Calculated properties

PET-OMAD-S+D3(BJ) (machine-learned potential) run on monoclinic ordered SnS1.5Se0.5 [Cm, no. 8], P3m1-ordered finished: volume = 21.7 Å³/atom
optB86b-vdW run on monoclinic AsGa6N5 [Cm, no. 8] finished: density of states within about 0.4 eV of the Fermi level = 0.043 states/eV per atom